DFT results

normal spinel MgAl2O4, Ca_Mg center by DD-RSH-CAM (remark: this charge state isn't settled) → r_min(Ca–O), charge state q = +2 2.12 angstrom, Δr(Ca) from the lattice site, q = +2 0.22 angstrom